{"compound": "clean Mo(110) vs. amorphous Al2O3 with 7.2 OH/nm²", "system": "initial uptake of trimethylgallium with no inhibitor, under 10 Pa of precursor", "method": "transition-state theory on rev-vdW-DF2//r2SCAN+rVV10 (no better than guessing on published processes)", "remark": "this method missed its lab check on sticking probabilities; first steps on ideal surfaces, not a film's selectivity; one patch of a glass that a learned potential made; the slab has a lower form; this approach missed its lab check on selectivity; uptake on Mo(110) may be too high", "orders of magnitude by which uptake on Mo(110) is faster than on Al2O3 at 150 °C": 0.0, "orders of magnitude by which uptake on Mo(110) is faster than on Al2O3 at 250 °C": 0.0, "orders of magnitude by which uptake on Mo(110) is faster than on Al2O3 at 350 °C": 0.3}